Calculated properties

## beta-Ga2O3, substitutional Fe on the Ga site, on the Ga site with 6 O neighbours at a mean 2.00 Å, net spin 4 μB at charge +1 and 5 μB at charge 0
r2SCAN results
remark: the spin is unsure; the host also self-traps holes; from an extrapolated curve; such barriers missed their lab check, and real ones can be far lower
classical capture barrier from the configuration-coordinate curves (hole capture at charge 0): 0.04 eV
Marcus capture barrier (hole capture at charge 0): 0.05 eV

## m-HfO2, substitutional Os on the Hf site, net spin 2 μB at charge 0 and 1 μB at charge -1
HSE06 results
remark: the host also self-traps holes; from an extrapolated curve; such barriers missed their lab check, and real ones can be far lower
classical capture barrier from the configuration-coordinate curves (hole capture at charge -1): 2.35 eV

## diamond-cubic Ge (Fd-3m), Ga on Ge's site next to a vacancy of Ge, net spin 0 μB at charge -1 and 1 μB at charge -2
HISS results
remark: the spin is unsure; such barriers missed their lab check, and real ones can be far lower
classical capture barrier from the configuration-coordinate curves (electron capture at charge -1): 0.44 eV
Marcus capture barrier (electron capture at charge -1): 0.73 eV

## quartz (SiO2) (P3_221), substitutional C on the O site, net spin 1 μB at charge -1 and 0 μB at charge -2
r2SCAN results
remark: one vibration describes it poorly; such barriers missed their lab check, and real ones can be far lower
classical capture barrier from the configuration-coordinate curves (electron capture at charge -1): 0.19 eV
Marcus capture barrier (electron capture at charge -1): 0.00 eV
Marcus capture barrier (hole capture at charge -2): 1.07 eV

## 4H-SiC (P63mc), Se on C's site, on the hexagonal site of C, net spin 1 μB at charge +1 and 0 μB at charge 0
HSE06 results
remark: from an extrapolated curve; such barriers missed their lab check, and real ones can be far lower
classical capture barrier from the configuration-coordinate curves (electron capture at charge +1): 0.01 eV

## beta-Si3N4 (P63/m), Sb on N's site, on the N site with 3 Si neighbours at a mean 1.74 Å, net spin 0 μB at charge 0 and 1 μB at charge -1
r2SCAN results
remark: it has rearranged away from the named sites; one charge is never the lowest (negative U); the carrier changes its orbital on the way; from an extrapolated curve; such barriers missed their lab check, and real ones can be far lower
classical capture barrier from the configuration-coordinate curves (electron capture at charge 0): 0.09 eV
classical capture barrier from the configuration-coordinate curves (hole capture at charge -1): 1.67 eV

## zinc-blende InP (F-43m), Ga on P's site, net spin 2 μB at charge 0 and 1 μB at charge -1
r2SCAN results
remark: the spin is unsure; from an extrapolated curve; such barriers missed their lab check, and real ones can be far lower
classical capture barrier from the configuration-coordinate curves (electron capture at charge 0): 0.07 eV
classical capture barrier from the configuration-coordinate curves (hole capture at charge -1): 0.22 eV

## diamond cubic Si (Fd-3m), Te on a lattice site, net spin 1 μB at charge +1 and 0 μB at charge 0
r2SCAN results
remark: such barriers missed their lab check, and real ones can be far lower
classical capture barrier from the configuration-coordinate curves (electron capture at charge +1): 0.31 eV
Marcus capture barrier (electron capture at charge +1): 0.19 eV

## monoclinic ZrO2 (P21/c), Co on Zr's site, net spin 4 μB at charge +1 and 5 μB at charge 0
DD-r²SCAN results
remark: the same atoms are lower as another defect; the spin is unsure; the host also self-traps holes; from an extrapolated curve; such barriers missed their lab check, and real ones can be far lower
classical capture barrier from the configuration-coordinate curves (hole capture at charge 0): 0.00 eV
Marcus capture barrier (hole capture at charge 0): 0.01 eV

## wurtzite GaN, substitutional Be on the Ga site, net spin 1 μB at charge 0 and 0 μB at charge -1
DD-r²SCAN results
remark: this level is far from its measurements; such barriers missed their lab check, and real ones can be far lower
classical capture barrier from the configuration-coordinate curves (electron capture at charge 0): 1.54 eV

## corundum (Al2O3), Co interstitial defect, net spin 0 μB at charge +3 and 1 μB at charge +2, in a metastable form at charge +2
HISS results
remark: such barriers missed their lab check, and real ones can be far lower
classical capture barrier from the configuration-coordinate curves (hole capture at charge +2): 0.16 eV
Marcus capture barrier (hole capture at charge +2): 0.13 eV

## ZnGaInO4 (P2/m), O vacancy, with its cations ordered, on the O site with 3 In + 1 Zn neighbours at a mean 2.12 Å, net spin 0 μB at charge +2 and 1 μB at charge +1, in a metastable form at charge +2
HSE06 results
remark: one charge is never the lowest (negative U); such barriers missed their lab check, and real ones can be far lower
classical capture barrier from the configuration-coordinate curves (hole capture at charge +1): 1.08 eV

## bixbyite In2O3 (Ia-3), interstitial O, net spin 1 μB at charge -1 and 0 μB at charge -2
DD-r²SCAN results
remark: one charge is never the lowest (negative U); the host also self-traps holes; from an extrapolated curve; such barriers missed their lab check, and real ones can be far lower
classical capture barrier from the configuration-coordinate curves (hole capture at charge -2): 0.61 eV

## zincblende Si0.5Ge0.5 (F-43m), F interstitial defect, an ordered alloy, net spin 0 μB at charge +1 and 1 μB at charge 0
HISS results
remark: the same atoms are lower as another defect; one charge is never the lowest (negative U); such barriers missed their lab check, and real ones can be far lower
classical capture barrier from the configuration-coordinate curves (hole capture at charge 0): 0.50 eV

## zinc-blende AlAs (F-43m), Co on Al's site, net spin 2 μB at charge 0 and 3 μB at charge -1
HSE06 results
remark: from an extrapolated curve; such barriers missed their lab check, and real ones can be far lower
classical capture barrier from the configuration-coordinate curves (hole capture at charge -1): 0.08 eV
Marcus capture barrier (hole capture at charge -1): 0.04 eV